Calculated properties

PBE predicts that Al2Ru2Mo2WNb in P-4m2 has a mean density of states in a window of roughly ±0.4 eV centred on E_F of 0.883 states/eV per atom. HSE06+D3(BJ) gives a neutral In vacancy in zinc-blende InAs in F-43m (32-atom cell) a largest atomic spin magnetic moment of 0.220 μ_B.